DFT-r2SCAN predicts that Pt2Mg3Ge2 (Pbcm) has a density of states at the Fermi level with spin-orbit coupling of 0.23 per eV per atom.

DFT-r2SCAN predicts that AlCuNiZr (F-43m) has a nearest-neighbour bond length d(Ni–Al) of 2.66 Å, a nearest-neighbour bond length d(Zr–Cu) of 2.66 Å and a nearest-neighbour bond length d(Zr–Ni) of 2.66 Å.

DFT-HSE06 gives Bi2IrRhZr2 (Pm) a calculated smallest direct band-gap energy E_g,dir of 1.27 eV, a calculated band gap with SOC of 1.18 eV and a calculated min. direct gap (incl. SOC) of 1.18 eV.

DFT-HSE06 predicts that MnSrCs2Br6 (P-3m1) has a calculated electronic band gap of 4.6 eV.